Q: What does r2SCAN ΔSCF give for a Ti atom (bonded to 2 O at 1.97 to 2.16 Å, 2 N at 1.99 to 2.05 Å and 1 F at 2.22 Å; bonded to the added F; in the electrode's outer plane that the polarization points towards) at F on O's site (1.1 Å outside the electrode's outer plane that the polarization points towards) in a stack of o-Hf$_{0.5}$Zr$_{0.5}$O$_{2}$ layer with a TiN(111) electrode on each side (remark: atoms' shifts narrowly missed their lab check; one small model of the interface; includes a wider rearrangement of the stack; atoms move off their sites; the stack's own moments are left out)?
A: The change in the same atom's Ti 2p binding energy on introducing the defect is -0.39 eV.